r2SCAN predicts that the coincidence interface of tetragonal WSi2(110) with Ti-terminated TiN(111) (4:9 surface unit cells, twist angle 0.2°, in-plane strain in TiN of 1.2% and 0.4%) (remark: not checked against measurements; an idealized interface) has a work of separation for cohesive failure in the WSi2, leaving its interfacial layer bonded to the other side of 4.30 J/m2.

r2SCAN+rVV10 gives the coincidence interface of tetragonal WSi2(110) with Si-terminated 3C-SiC(111) (4:9 surface unit cells, twist angle 0.2°, in-plane strain in SiC of -1.7% and -2.5%) (remark: not checked against measurements; an idealized interface) a work of separation for cohesive failure in the WSi2, leaving its interfacial layer bonded to the other side of 4.54 J/m2.